First-principles data

interstitial H near the interface of SiO2 on relaxed Si0.25Ge0.75(001), 1.2 Å into the amorphous SiO2 from interface 2, bonded to 1 Ge at charge +1, bonded to 1 Si at charge -1 by HSE (remark: one site in one model; a metastable level; its rebonding leaves an atom further out short of a bond; this method missed its lab check; includes rebonding) -> trap energy ET − Ev in Si0.25Ge0.75 band-edge reference, vertical transition +1 → 0 0.63 eV, energy gained by relaxing the defect in charge state 0 from the geometry of charge state +1 0.37 eV, trap energy ET − Ev in Si0.25Ge0.75 band-edge reference, vertical transition 0 → +1 -0.19 eV, energy gained by relaxing the defect in charge state +1 from the geometry of charge state 0 0.44 eV, ΔQ between the relaxed geometries of charge states +1 and 0 5.1 amu^½ Å